First-principles data

| crystal | system | method | remark | NQCC C_Q for Ga-71 [MHz] |
|---|---|---|---|---|
| melt-quenched amorphous InGaZnO4 (quench rate 3 K/ps) | Ga atom (bonded to 5 O; 2.92 Å from the defect) at an O vacancy holding one H (charge -1; as H on metal; the missing O was bonded to 3 In; nearest metals In at 1.6 Å, In at 2.1 Å, In at 2.2 Å, Ga at 2.9 Å and Ga at 3.5 Å) | HSE06 on r2SCAN geometries | such values missed their lab check; a learned potential made the glass; metals trap two of the electrons, and in HSE06 such forms are almost never as stable as charge +1 | -15.8 |